Calculated properties

TaAs (I41md) by RPA@r2SCAN => formation energy -0.64 eV per atom
IrCuIn2 (Pmmm) by DFT (PBEsol) => formation energy 0.02 eV per atom
NiSn2 (I4/mcm) by HSE06 hybrid DFT (remark: doubtful: it includes the strain energy of another functional's geometry) => formation energy -0.13 eV per atom
MoNbS$_{8}$Ta$_{2}$ (No. 25) by HSE06+D3(BJ) => formation energy -1.21 eV per atom
Ag$_{3}$Al$_{2}$TaTi$_{4}$ (No. 99) by HSE06 hybrid DFT (remark: doubtful: it includes the strain energy of another functional's geometry) => formation energy -0.05 eV per atom
I$_{6}$InNaSr$_{2}$ (No. 146) by PBEsol+D3 (remark: doubtful: it includes the strain energy of another functional's geometry) => formation energy -1.61 eV per atom
C$_{4}$TaTi$_{2}$V (No. 166) by SG4 => formation energy -0.77 eV per atom
Na2SnGeBr6 (R3) by PET-MAD-S 1.6 (machine-learned potential) => formation energy -1.23 eV per atom